Crystal & Space group & System & Functional & Remark & Result \\
\hline
an isolated pair of neutral Ru and Tl atoms & - & lowest electronic state found, head-on collision, by centre-of-mass energy & scalar-relativistic LDA & not checked against measurements & turning-point distance for a collision energy of 300 eV 0.988 Å; turning-point distance for a collision energy of 1000 eV 0.745 Å; turning-point distance for a collision energy of 3000 eV 0.547 Å \\
clean Co(0001) surface & - & reaction AlMe3 → AlMe2* + Me* (AlMe3 = trimethylaluminium), A = 0.84 nm², P = 10 Pa & transition-state theory on rev-vdW-DF2//r2SCAN+rVV10 & this method missed its lab check on sticking probabilities; a lower, reacted state exists; no saddle was found; the adsorbed molecule has a nearly broken bond & lg(r$_f$ / s⁻¹) per site, reverse reaction excluded, T = 250 °C 4.4 \\
H-terminated Si(100)-(2×1), one H per surface dimer atom & - & inhibitor layer of acetic acid (bound by AcOH + H* → C2H3O2* + H2), 1.18 nm² of surface per supercell & r2SCAN+rVV10 & this method missed its lab check on layers' densities and losses; this layer may not form & reaction energy per additional molecule on increasing the coverage from 0 to 0.8 nm⁻² -0.71 eV; reaction energy per additional molecule on increasing the coverage from 0.8 to 1.7 nm⁻² -0.77 eV; reaction energy per additional molecule on increasing the coverage from 1.7 to 2.5 nm⁻² -0.76 eV; reaction energy per additional molecule on increasing the coverage from 2.5 to 3.4 nm⁻² -0.83 eV; reaction energy per additional molecule on increasing the coverage from 3.4 to 4.2 nm⁻² -0.71 eV; reaction energy per additional molecule on increasing the coverage from 4.2 to 5.1 nm⁻² -0.75 eV \\
bare Au(111) surface & - & ordered monolayer of the thiol C12H10S (R-SH → RS* + ½ H2, R = biphenyl-4-yl), packing density 3.43 molecules/nm², 1 per supercell & r2SCAN+rVV10 on rev-vdW-DF2 geometries & not checked against measurements; without the metal adatoms that real thiolates bind; without the herringbone reconstruction & monolayer formation energy per molecule from the uncoated substrate and the vapor (negative values favorable) -1.45 eV \\
gaseous OsO3F2⁺ & - & doublet, cation of: difluorotrioxoosmium & ωB97X-D3(BJ) & - & Os Hirshfeld charge 1.13 e; lowest O Hirshfeld atomic charge -0.01 e; most positive oxygen Hirshfeld atomic charge 0.03 e; lowest F Hirshfeld atomic charge -0.09 e; most positive fluorine Hirshfeld atomic charge -0.07 e; spin population (Hirshfeld) of the osmium atom -0.23 \\
missing O atom near the interface of amorphous HfO$_2$ with amorphous InGaZnO$_4$ & - & 0.1 Å into the amorphous InGaZnO4 from interface 2, total charge +1, reaction: H in the O vacancy → the vacancy + H on a nearby anion & HSE & one path at one site in one model; not checked against measurements & E$_a$,fwd 1.28 eV \\
glassy TiO$_2$ & - & one Ne atom, one amorphous cell, at its Ti4O4 ring bottleneck, nearest atom 0.99 Å from the center in the gas-free matrix, minimum penetrant–matrix distance Ne–O 2.19 Å & r2SCAN on r2SCAN+rVV10 geometries & not checked against measurements; a learned potential made the glass; bonds of the glass change & permeation activation energy E$_P$ (maximum along the most favorable pathway through the glass, measured from the free gas) 2.54 eV; activation energy for diffusion, from the most stable site to the top of the easiest path through the glass 2.27 eV \\
Ge(100)-(2×1), with one OH and one H on each dimer, and every OH on the same side of the row & - & band of the O-H stretch of OH bonded to Ge (the higher in wavenumber of 2 such; one mode per cell) at the reacting site after the step O-H* + HfCl4 → O-HfCl3* + HCl, 1.3 nm² cell & GGA-PBEsol & the product may have lower forms & harmonic wavenumber 3668 cm-1 \\
reaction 5 Al(CH3CH(CH2)CH3)3(g) + ScCp2Cl(g) → Al3Sc(s) + AlCp(g) + AlCl(g) + CpH(g) + 15 CH3C(CH2)CH3(g) + 7 H2(g) & - & - & rev-vdW-DF2 & this method missed its lab check, putting depositions too far uphill & electronic energy change of the reaction, ΔE 13.93 eV; reaction free energy ΔG(T = 200 °C, p$_i$ = 1 bar for each gas) -1.67 eV; reaction free energy ΔG(T = 300 °C, p$_i$ = 1 bar for each gas) -4.45 eV; reaction free energy ΔG(T = 400 °C, p$_i$ = 1 bar for each gas) -7.24 eV \\
beta-Si3N4 & P63/m & Mn on Si's site, net spin 3 μB at charge 0 and 4 μB at charge -1 & DD-r2SCAN & from an extrapolated curve; such barriers missed their lab check, and real ones can be far lower & ΔE$_b$ for hole capture, q = -1 (classical, from potential energy curves along the configuration coordinate) 0.34 eV \\
the reaction HI* + O* → OH* + I* on Al/Ir-terminated IrAl(110) & - & - & RPBE//rev-vdW-DF2 & not checked against measurements & reaction energy at infinite separation of the adsorbed species -1.35 eV \\
MgNi$_2$Sn & No. 225 & single-crystalline, (110) top surface, I ∥ [1-10], specularity parameter p = 0 at all surfaces & r2SCAN + a Boltzmann size-effect model & not checked against measurements; its bulk resistivity comes from a calculation that missed its lab check & resistivity of a 5 nm wide square wire at 295 K 27.0 μΩ·cm; resistivity of a 10 nm wide square wire at 295 K 18.0 μΩ·cm; resistivity of a 20 nm wide square wire at 295 K 13.3 μΩ·cm \\
CH$_3$CHCH* → CH$_3$CCH* + H* on Al/Rh-terminated RhAl(110) & - & - & rev-vdW-DF2 & not checked against measurements & reaction energy at infinite separation of the adsorbed species -0.43 eV \\
pristine GaN(10-10) & - & surface Ga atom (bonded to 3 N, and to O of the adsorbate; 0.1 Å above the adsorbate-free surface's top heavy atom) beside reacted MeOH (split into CH3O (on Ga) and H (on N)), at a coverage of 1.01/nm² & HSE06 ΔSCF on r2SCAN+rVV10 geometries & its lab check passed, but had no case like this; its calibration, in a metal, may not carry over; other products may be lower & BE(Ga 2p3/2) relative to E$_{vac}$ of the surface prior to adsorption (single-line experimental calibration) 1121.69 eV \\
cyclo[CH(SiH$_2$)CHCHCHCH](a) → Cp(a) + SiH$_2$(a) step on a TaSi$_2$(10-12) slab with Si termination & - & - & RPBE//rev-vdW-DF2 & not checked against measurements & reaction energy at infinite separation of the adsorbed species 0.14 eV \\
hydroxylated β-Ga2O3(010), with 5.8 terminal OH and 5.8 bridging OH per nm² & - & reaction O-H* + O-Sn(NMe2)3* → (O)2Sn(NMe2)2* + HNMe2 (later ligand exchange; following O-H* + Sn(NMe2)4 → O-Sn(NMe2)3* + HNMe2; the grafted Sn is bonded to one O and one OH of the surface), 1.37 nm² cell & ωB97M-V//r2SCAN+rVV10 & not checked against measurements & desorption energy E$_{des}$ (gaseous product) 1.71 eV \\
bare amorphous Al2O3 & - & tetrakis(dimethylamido)hafnium adsorbed on a full inhibitor layer of (dimethylamino)trimethylsilane (bound by SiMe3(NMe2) → SiC4H12N* + CH3*; 0.9 per nm²), 1.11 nm² cell & r2SCAN+rVV10 & one patch of a glass that a learned potential made & shortest hydrogen–aluminum distance, from the molecule to the surface 2.97 Å; height of the precursor's Hf relative to the undisturbed layer's topmost non-H atom 0.9 Å; adsorbate net charge from Bader analysis -0.01 e \\
La/Sc co-doped HfO$_2$ (6.25/6.25 cat.%, antipolar o-phase, Pbca) with 3.12% of its O sites vacant for charge balance & - & 0 GPa, Hf$_{28}$La$_2$Sc$_2$O$_{62}$ quasirandom supercell, single configuration & DFT-LDA & not checked against measurements & energy referenced to the polar Pca21 structure -11.8 meV per formula unit \\
amorphous HfO2 with 6.7 OH per nm² & - & reaction [C4H9S]* + Hf(NMe2)4 → NMe2* + [C4H9S]Hf(NMe2)3 (Hf(NMe2)4 = tetrakis(dimethylamido)hafnium) at a full inhibitor layer of butanethiol (bound by BuSH + OH* → C4H9S* + H2O; 3.3 per nm²), 1.19 nm² cell & ωB97M-V//r2SCAN+rVV10 & not checked against measurements; from a constrained structure, not a true saddle; one patch of a glass that a learned potential made & transition-state energy referenced to the reactants at infinite separation -0.26 eV; E$_a$ from the adsorbed state 0.71 eV \\
c-In$_2$O$_3$ & - & complex formed by W at the In position and C at the O position (W$_{In}$–C$_{O}$), charge +3, C1 symmetry, local vibrational mode: the 2nd highest of 2 found about its light atoms & r²SCAN & - & proportion of the vibrational mode's kinetic energy localised on the carbon of the defect 0.45; fraction of the mode's kinetic energy on one O atom 1.52 Å from the defect C atom 0.44; tilt of the defect C atom's oscillation direction away from ⟨111⟩ 16 degrees \\
adsorbed Br atom on Si-terminated t-WSi$_2$(112) & - & - & r2SCAN+rVV10//rev-vdW-DF2 & the same calculation in rev-vdW-DF2 missed its lab check & adsorption energy E$_{ads}$ (negative = bound) -3.42 eV; energy of formation from HBr(g) and H$_2$(g) -1.73 eV \\
P42/nmc-phase Hf$_{0.5}$Zr$_{0.5}$O$_2$ whose cation sites are 6.25% La and whose O sites are 1.56% vacant, the vacancies compensating the dopant & - & polar-phase (111) in-plane lattice, ε$_∥$ = -2%, this phase in its lowest-energy epitaxial orientation, single quasirandom Hf$_{15}$Zr$_{15}$La$_2$O$_{63}$ supercell & GGA-PBEsol & not checked against measurements; the tetragonal cell is distorted, and is tetragonal only on average & calculated VBM–CBM gap (counting any defect levels) 4.00 eV \\
clean Ru(0001) surface & - & surface Ru atom (bonded to 9 Ru, and to C of the adsorbate; 0.2 Å above the adsorbate-free surface's top heavy atom) beside intact adsorbed 1,3-dimethylimidazol-2-ylidene, at a coverage of 0.99/nm² & RPBE ΔSCF on r2SCAN+rVV10 geometries & its lab check passed, but had no case like this & Ru 3d5/2 core-level binding energy (CLBE, Fermi-level reference, aligned to one measured peak) 279.84 eV; Ru 3d5/2 CLS relative to the substrate component -0.15 eV \\
GaSb & No. 216 & In substituting for Ga at the (111) coherent twin boundary, rotation-type twin, total supercell charge 0 & r²SCAN & not checked against measurements & ΔE$_{seg}$ (site adjacent to the fault plane, nearest position, negative = segregation favored) -0.022 eV; change in fault energy per 1% of sites, estimated for a dilute random solid solution -0.1 mJ/m² \\
phenol adsorbed on bare Ir(111) & - & intact molecule, surface coverage 0.98 nm^-2 & r2SCAN+rVV10 & - & surface preparation energy (distortion to the adsorption geometry) 0.40 eV; distortion energy of the adsorbate, E$_{dist}$,ads 1.98 eV; adsorbate-surface interaction energy E$_{int}$ at the adsorbed geometry -4.87 eV; ΔE$_c$,nl on adsorption (nonlocal dispersion term) -0.84 eV \\
an O vacancy in amorphous In-Zn oxide (In:Zn = 1:3) & - & 153-atom sample no. 2 & HISS & a learned potential made the glass; not checked against measurements & energy separation E$_C$ − E$_T$ for the +2/0 transition between the lowest-energy sites of the two charge states -0.48 eV \\
AlSb & - & Mo at the Al position (Mo$_{Al}$) & HSE & - & PL band width W(300 K) for hole capture by the -1 state 0.22 eV \\
one W atom on free-standing monolayer 1H-WS2 with O in place of one S of the upper face & - & - & RPBE on r2SCAN+rVV10 geometries & not checked against measurements; assumes that the spin changes freely; a lower state that displaces an atom of the sheet isn't counted & through-sheet diffusion barrier from the deepest site 3.98 eV \\
sp²-bonded amorphous BN & - & reaction B-N + H2 → B-H + H-N of one molecule with one B-N bond, a single typical 1.45 Å bond between the attacked B (bound to 3 N) and the leaving N (bound to 3 B, angles to the bond 116° and 130°) & r2SCAN+rVV10 & the glass is a bond-switching model; the attacked bond doesn't fully break & zero-point energy correction to the transition-state energy relative to the free gas and the empty glass 0.17 eV; zero-point contribution to the energy of reaction (referenced to the isolated molecule and pristine glass) 0.33 eV \\
process AlH$_2$(NiPr$_2$)(g) + e⁻ → AlH$_2$(g) + NiPr$_2$⁺(g, rearranged) + 2e⁻ & - & - & B2GP-PLYP-D3(BJ)//ωB97X-D3(BJ) & not checked against measurements & thermochemical reaction threshold ΔE(0 K) 9.05 eV \\
Al substituting for Se in free-standing monolayer 2H-WSe$_2$ & - & - & HSE & a charge is only barely stable & upper end of the range of stable charges 1 e; smallest stable q (signed) -1 e \\
gas-phase reaction Ti(NMe2)3(OAc) → Ti(NMe2)3 + OAc & - & - & r2SCAN-D4//PBE0-D3(BJ) & not checked against measurements & enthalpy of bond dissociation at 298 K 465.5 kJ/mol \\